First-principles data

* amorphous SiO2 with 4.1 OH per nm², band of the O-H stretch of hydrogen-bonded OH bonded to Si (the lower in wavenumber of 2 such; one mode per cell) at the reacting site before the step O-H* + SiMe3(NEt2) → O-SiMe2(NEt2)* + CH4, 1.5 nm² cell: rev-vdW-DF2 (remark: one small patch, and a learned potential made the glass) mean length of the stretching bonds 0.992 Å